First-principles data

formula; symmetry; method; remark; mean atomic volume [Å^3/atom]
Pd4FeV; Cmmm; DFT (PBEsol); doubtful; 13.8